We ran r2SCAN on Mg$_{4}$Rh$_{3}$PtGa [#38] and found that its formation energy per atom is -0.66 eV/atom.
When Mg$_{3}$Co$_{2}$O$_{6}$ [#12] is calculated with r2SCAN, the ρ is 4.74 g/cm3, the energy relative to competing phases is 138 meV per atom and the energy of cohesion is 4.99 eV/atom.